DFT results

[PBE] GeSn2SiO8 (space group C2/m): mean distance from the Ge site to its 6 nearest neighbours = 1.947 Å
[PBEsol] Ge4S5Se2Te (space group Cm): mean distance from the Ge site to its 6 nearest neighbours = 2.522 Å
[PBEsol] GeSn3O8 (space group C2/m): mean distance from the Ge site to its 6 nearest neighbours = 1.927 Å
[PBE] ZrGeO4 (space group P2/c): mean distance from the Ge site to its 6 nearest neighbours = 1.950 Å